Calculated properties

When Fe₂Pd₆Cu (010) (Fmmm) (10.9 Å thick film) is calculated with DFT-PBEsol, the WF is 4.97 eV.